Calculated properties

YScPd$_4$Zn$_2$ in R$\bar{3}$m; r2SCAN meta-GGA; resistivity times mean free path along worst axis 15.3 ×10⁻¹⁶ Ω m²
Y$_4$GeSbTe$_2$ in P2/m; r2SCAN+rVV10; resistivity times mean free path along worst axis 31.1 ×10⁻¹⁶ Ω m²
Sr3Ca2Mg4 in P-3m1; r2SCAN meta-GGA; resistivity times mean free path along worst axis 22.4 ×10⁻¹⁶ Ω m²; spin polarisation of current 8 %
WPtCu in P4/nmm; r2SCAN meta-GGA; resistivity times mean free path along worst axis 26.5 ×10⁻¹⁶ Ω m²
PuNi3-type GdCo$_3$; r2SCAN meta-GGA; resistivity times mean free path along worst axis 24.6 ×10⁻¹⁶ Ω m²; spin polarisation of current -51 %
SrRhPdGa$_2$ in I$\bar{4}$m2; r2SCAN meta-GGA; resistivity times mean free path along worst axis 19.3 ×10⁻¹⁶ Ω m²
Ba$_3$RhCu in P2$_1$/m; r2SCAN meta-GGA; resistivity times mean free path along worst axis 92.8 ×10⁻¹⁶ Ω m²
LuMn2Ge2 in I4/mmm; r2SCAN meta-GGA; resistivity times mean free path along worst axis 26.3 ×10⁻¹⁶ Ω m²
GdPd in Cmcm; r2SCAN meta-GGA; resistivity times mean free path along worst axis 20.8 ×10⁻¹⁶ Ω m²; spin polarisation of current -8 %
CeEuAl$_2$O$_6$ in Imm2; r2SCAN meta-GGA; resistivity times mean free path along worst axis 82.1 ×10⁻¹⁶ Ω m²; spin polarisation of current 93 %
Ag$_6$InSb in P4/mmm; r2SCAN meta-GGA; resistivity times mean free path along worst axis 18.5 ×10⁻¹⁶ Ω m²
La$_{12}$AgIn$_3$ in P4/mmm; r2SCAN meta-GGA; resistivity times mean free path along worst axis 28.1 ×10⁻¹⁶ Ω m²; spin polarisation of current -1 %
CeRh$_2$Si$_2$ in I4/mmm; r2SCAN meta-GGA; resistivity times mean free path along worst axis 26.5 ×10⁻¹⁶ Ω m²
Nb$_3$Sb$_2$S$_6$ in P6$_3$/mcm; r2SCAN meta-GGA; resistivity times mean free path along worst axis 58.8 ×10⁻¹⁶ Ω m²
Y2NiZn3 in Pmm2; r2SCAN meta-GGA; resistivity times mean free path along worst axis 14.8 ×10⁻¹⁶ Ω m²
Ti4GeAsN2 in P-6m2; r2SCAN meta-GGA; resistivity times mean free path along worst axis 31.2 ×10⁻¹⁶ Ω m²
Ti$_5$InBi$_2$ in I4/mcm; r2SCAN meta-GGA; resistivity times mean free path along worst axis 48.0 ×10⁻¹⁶ Ω m²
BaCuMnSe$_3$ in Cmcm; r2SCAN meta-GGA; resistivity times mean free path along worst axis 55.1 ×10⁻¹⁶ Ω m²; spin polarisation of current 92 %
TlOsOBr4 in C2/m; r2SCAN+rVV10; resistivity times mean free path along worst axis 166 ×10⁻¹⁶ Ω m²
La$_2$Au$_4$Ga$_3$Sn in P$\bar{4}$m2; r2SCAN meta-GGA; resistivity times mean free path along worst axis 19.4 ×10⁻¹⁶ Ω m²
SrLaY$_2$Ru in P4/mmm; r2SCAN meta-GGA; resistivity times mean free path along worst axis 36.2 ×10⁻¹⁶ Ω m²
Pd4Cu5Al in P-1; r2SCAN meta-GGA; resistivity times mean free path along worst axis 14.8 ×10⁻¹⁶ Ω m²
Sc$_2$CuZn$_2$ in C2/m; r2SCAN meta-GGA; resistivity times mean free path along worst axis 28.9 ×10⁻¹⁶ Ω m²
TlFeOsO$_6$ in P312; r2SCAN+U; resistivity times mean free path along worst axis 47.8 ×10⁻¹⁶ Ω m²; spin polarisation of current 10 %